RuRh3, (100) film, about 8 Å thick; r²SCAN; density of states within about 0.2 eV of the Fermi level 1.640 states/eV per atom
Pt4Ag(001) surface [No. 12], 12.0 Å thick; PBEsol; density of states within about 0.2 eV of the Fermi level 1.502 states/eV per atom
CaIn2Ge2(11-20) surface [No. 164], 8.9 Å thick; optB88-vdW; density of states within about 0.2 eV of the Fermi level 0.075 states/eV per atom
TiNiCu2(010) surface [No. 11], 7.5 Å thick; r2SCAN+rVV10; density of states within about 0.2 eV of the Fermi level 0.692 states/eV per atom
Y2CuGa [Fm-3m], (110) surface, 9.9 Å film; optB88-vdW (remark: doubtful); density of states within about 0.2 eV of the Fermi level 0.832 states/eV per atom
AuAg4In [C2/m], (100) surface, 4.3 Å film; PBEsol (remark: doubtful); density of states within about 0.2 eV of the Fermi level 0.373 states/eV per atom
TmAuSn [No. 216]; HSE06; density of states within about 0.2 eV of the Fermi level 2.700 states/eV per atom; spin polarisation near the Fermi level -93.73 %; largest spin moment on one atom 1.722 μB
Y3Ag8 [C2/m], (001) surface, 10.9 Å film; HISS; density of states within about 0.2 eV of the Fermi level 0.375 states/eV per atom
ZrPt5Zn4(110) surface [No. 123], 8.2 Å thick; LDA; density of states within about 0.2 eV of the Fermi level 0.519 states/eV per atom
ZrIrP(10-10) surface [No. 189], 5.5 Å thick; r²SCAN; density of states within about 0.2 eV of the Fermi level 0.705 states/eV per atom
YNi2In(10-10) surface [No. 194], 7.5 Å thick; HSE06; density of states within about 0.2 eV of the Fermi level 0.523 states/eV per atom
Nb4SnC2S(11-20) surface [No. 187], 4.9 Å thick; HISS; density of states within about 0.2 eV of the Fermi level 0.381 states/eV per atom